DFT results

cleavage of iodine from surface-bound SiF2I, with SiF2 and I both staying adsorbed, on tetragonal MoSi2(112) terminated by silicon
functional: rev-vdW-DF2
remark: further bonds break past the saddle
transition-state Si–I bond length for the bond being broken: 3.79 angstrom
imaginary frequency of the transition state (magnitude, rigid slab): 99 cm^-1
q_Bader(ads) at the TS: -1.17 e
ΔZPE‡ (forward): -0.03 eV

*SiF3I → *SiF3 + *I on C54-TiSi2(111) (Si-terminated)
functional: rev-vdW-DF2
transition-state Si–I bond length for the bond being broken: 2.61 angstrom
imaginary frequency of the transition state (magnitude, rigid slab): 75 cm^-1
q_Bader(ads) at the TS: -0.20 e
ΔZPE‡ (forward): -0.02 eV

SiI2CH2CHCH2(ads) → SiICH2CHCH2(ads) + I(ads) on Si-terminated CoSi2(111)
functional: rev-vdW-DF2
transition-state Si–I bond length for the bond being broken: 2.81 angstrom
imaginary frequency of the transition state (magnitude, rigid slab): 20 cm^-1
q_Bader(ads) at the TS: -0.93 e
ΔZPE‡ (forward): -0.02 eV

SiICH3(ads) → SiCH3(ads) + I(ads) on Si-terminated NbSi2(10-12)
functional: rev-vdW-DF2
transition-state Si–I bond length for the bond being broken: 2.89 angstrom
imaginary frequency of the transition state (magnitude, rigid slab): 35 cm^-1
q_Bader(ads) at the TS: -0.23 e
ΔZPE‡ (forward): -0.01 eV

the reaction SiI2N(CH3)2* → SiIN(CH3)2* + I* on Si-terminated TiSi(210) (axes b < c < a)
functional: rev-vdW-DF2
transition-state Si–I bond length for the bond being broken: 3.37 angstrom
imaginary frequency of the transition state (magnitude, rigid slab): 19 cm^-1
q_Bader(ads) at the TS: -0.72 e
ΔZPE‡ (forward): -0.01 eV

SiHI* → SiH* + I* on Co/Si-terminated CoSi(100)
functional: rev-vdW-DF2
transition-state Si–I bond length for the bond being broken: 3.62 angstrom
imaginary frequency of the transition state (magnitude, rigid slab): 26 cm^-1
q_Bader(ads) at the TS: -0.02 e
ΔZPE‡ (forward): 0.04 eV

reaction SiClI2* → SiClI* + I* on Si-terminated ZrSi2(021) (axes c < a < b)
functional: rev-vdW-DF2
transition-state Si–I bond length for the bond being broken: 2.86 angstrom
imaginary frequency of the transition state (magnitude, rigid slab): 111 cm^-1
q_Bader(ads) at the TS: -0.47 e
ΔZPE‡ (forward): -0.02 eV